crystal & symmetry & system & method & remark & result \\
\hline
monoclinic hafnium dioxide & P2₁/c, #14 & defect pair of a Si-on-Hf substitution and a Nb-on-Hf substitution, in its lowest form at each charge & r2SCAN meta-GGA & the supercell may bias an open shell's anisotropy; not checked against measurements & slope of the formation energy with tensile biaxial strain in the (001) plane (charge 0) 109 meV/%; slope of the formation energy with tensile strain under uniaxial stress along [100] (charge 0) -44 meV/% \\
beta-trisilicon tetranitride & P6₃/m, #176 & defect pair of a Hf-on-Si substitution and a Hf-on-Si substitution, charge 0, atom: Hf with 5 N at 1.98 to 2.87 Å, part of the defect & HSE06 ΔSCF on r²SCAN geometries & such values missed their lab check, which had only other elements; the frozen core may make Hf's shifts 10 to 20% too large & core-level Hf 4f binding-energy shift (relative to Hf on Si's site at charge 0) -0.04 eV \\
the aqueous cleavage of the Sn-O bond of Sn(OH)F2-OSn(OH)3 (a cluster model of SnO2) by F⁻ & - & 3 further explicit waters, etchant at 1 mol/L, a path on which the metal first binds the new group & ωB97M-V/SMD//B3LYP-D4 & this method missed its lab check; the change with temperature is unreliable; the metal has fewer neighbors than in many solids, so may react far more easily than its film; the metal may hold too few waters; ωB97M-V's barriers on metals are below measured ones; forms with a further bridge, which can be much lower, were left out & Gibbs energy barrier at 80 °C (largest rise from the reactants or any minimum reached first) 68.9 kJ/mol; log10 of the Eyring rate per bond in s⁻¹ (80 °C, 1 mol/L of etchant) 2.7 \\
rearrangement of Hf(NH₂)F₃* into Hf(HF)(NH)F₂* on the Hf/N termination of HfN(100) & - & - & harmonic transition-state theory on optB88-vdW//rev-vdW-DF2 & the same calculation in rev-vdW-DF2 missed its lab check on barriers; probably too high; no saddle, and the path may rise further & log10 of the forward rate constant in s⁻¹ (200 °C) -16.4; log10 of the forward rate constant in s⁻¹ (300 °C) -10.9; log10 of the forward rate constant in s⁻¹ (400 °C) -7.0; log10 of the backward rate constant in s⁻¹ (300 °C) 11.8 \\
bare Mo(110) & - & W atom (bonded to 4 N, and to Mo of the surface) of intact adsorbed W(NtBu)2(NMe2)2, coverage 0.65 per nm² & r²SCAN ΔSCF on r²SCAN+rVV10 geometries & its lab check passed, but had no case like this; partly dissociated, with a bond stretched by over 18%; its calibration, in a metal, may not carry over; at best metastable, as a reacted form is lower; less sure for a transition metal in a compound & core-level W 4f7/2 binding energy (from the Fermi level, calibrated to one measured line) 31.93 eV \\
isolated Bi adatom on H-terminated Si(100)-(2×1) (one H per dimer atom) & - & - & rev-vdW-DF2 & the same calculation in r2SCAN+rVV10 missed its lab check on barriers & hopping diffusion barrier in the easiest direction 1.705 eV \\
monoclinic HfO₂(010) sandwiched between TiN(001) electrodes with an excess of 7.5 O atoms/nm² & - & Hf atom (bonded to 7 O at 2.05 to 2.40 Å and 1 F at 2.69 Å; bonded to the added F; 3.2 Å into the monoclinic HfO2(010) from the electrode's outer plane) at interstitial F (0.6 Å outside the electrode's outer plane) in a stack & r²SCAN ΔSCF & atoms' shifts narrowly missed their lab check; one small model of the interface; includes a wider rearrangement of the stack; atoms move off their sites; the shift's zero is unsure by a few tenths of an eV; the frozen core made Hf's shifts 21% too large in test molecules & core-level Hf 4f binding-energy shift (relative to the mean line 3 to 5.5 Å from the metal in the monoclinic HfO2(010) without the defect) -0.11 eV \\
calcium difluoride & Fm3̄m, #225 & As-on-F substitution & HSE06 hybrid DFT & a charge may not be stable; the host's gap may be too narrow & transition level above valence band (+4/+3) 3.76 eV; transition level below conduction band (+4/+3) 5.68 eV; transition level above valence band (+3/+2) 3.97 eV; transition level below conduction band (+3/+2) 5.47 eV \\